Calculated properties

adsorbed CH$_{3}$O on Mo(110) with preadsorbed N(CH$_{3}$)$_{2}$ at 4.5 per nm² (slab cell with a surface area of 1.12 nm²) was studied in rev-vdW-DF2 (remark: the layer rearranges into a higher form than its reference, and a lower one may exist), where its shortest bond from adsorbate O to surface Mo equals 2.12 Å, its C-H bond length within the adsorbate equals 1.10 Å and its C-O bond length within the adsorbate equals 1.43 Å.